Task: estimate the PBEsol result for BeZnSi2Sb4 (space group I-4).
Answer: crystallographic density Dx 5.016 g/cc, avg. NN distance rNN 2.499 Å, unit-cell parameter a 5.899 Å, lattice constant c 11.75 Å and mean Sb–neighbor distance (4 nearest neighbors) 2.552 Å

Q: What does r2SCAN give for Nb6WAl (space group Cmmm)?
A: The crystallographic density Dx is 9.155 g/cc, the avg. NN distance rNN is 2.802 Å, the unit-cell parameter a is 6.602 Å, the cell length b is 9.215 Å, the lattice constant c is 4.581 Å and the average of the 8 shortest interatomic distances from the W site is 2.797 Å.

Q: What does r2SCAN give for Y2SeS2 (space group C2/m)?
A: The crystallographic density Dx is 3.956 g/cc, the avg. NN distance rNN is 2.745 Å, the unit-cell parameter a is 7.000 Å, the cell length b is 11.94 Å, the lattice constant c is 6.930 Å and the conventional-cell β is 111.5 degrees.

Task: estimate the r2SCAN result for Ca2MgIn3Zn6 (space group I4mm).
Answer: crystallographic density Dx 5.587 g/cc, avg. NN distance rNN 2.928 Å, unit-cell parameter a 5.047 Å, lattice constant c 19.63 Å, mean Mg–neighbor distance (14 nearest neighbors) 3.139 Å and mean In–neighbor distance (14 nearest neighbors) 3.148 Å

Q: What does r2SCAN give for Ta2MoAu (space group Fm-3m)?
A: The crystallographic density Dx is 15.82 g/cc, the avg. NN distance rNN is 2.815 Å, the unit-cell parameter a is 6.502 Å and the average of the 8 shortest interatomic distances from the Ta site is 2.815 Å.

Task: estimate the r2SCAN result for TaNb3Co4Ge4 (space group P-43m).
Answer: crystallographic density Dx 8.988 g/cc, avg. NN distance rNN 2.454 Å, unit-cell parameter a 5.669 Å, mean Nb–neighbor distance (4 nearest neighbors) 2.455 Å and mean Ta–neighbor distance (4 nearest neighbors) 2.454 Å

Task: estimate the r2SCAN result for SrCa3Ag6In2 (space group R3m).
Answer: crystallographic density Dx 6.400 g/cc, avg. NN distance rNN 3.052 Å, unit-cell parameter a 5.862 Å, lattice constant c 28.37 Å and average of the 6 shortest interatomic distances from the In site 2.907 Å

Q: What does PBEsol give for Er4Au3Li (space group P4/mmm) (remark: not the ground state)?
A: The crystallographic density Dx is 11.35 g/cc, the avg. NN distance rNN is 3.056 Å, the unit-cell parameter a is 3.579 Å, the lattice constant c is 14.47 Å and the average of the 14 shortest interatomic distances from the Er site is 3.318 Å.

Q: What does r2SCAN give for SrCa2SnO (space group P4/mmm)?
A: The crystallographic density Dx is 4.178 g/cc, the avg. NN distance rNN is 2.660 Å, the mean Ca–neighbor distance (2 nearest neighbors) is 2.442 Å and the mean Sr–neighbor distance (2 nearest neighbors) is 2.519 Å.

Task: estimate the r2SCAN result for PtGe2 (space group Fm-3m).
Answer: crystallographic density Dx 10.38 g/cc, avg. NN distance rNN 2.605 Å, unit-cell parameter a 6.016 Å and average of the 4 shortest interatomic distances from the Ge site 2.605 Å

Task: estimate the r2SCAN result for Ga2Al2PSb3 (space group P3m1).
Answer: crystallographic density Dx 4.577 g/cc, avg. NN distance rNN 2.546 Å, unit-cell parameter a 4.216 Å, lattice constant c 13.90 Å and average of the 4 shortest interatomic distances from the Sb site 2.627 Å

Q: What does r2SCAN give for KCu3O2 (space group P2)?
A: The crystallographic density Dx is 4.631 g/cc, the avg. NN distance rNN is 1.957 Å, the unit-cell parameter a is 4.140 Å, the cell length b is 4.643 Å, the lattice constant c is 9.806 Å and the conventional-cell β is 95.31 degrees.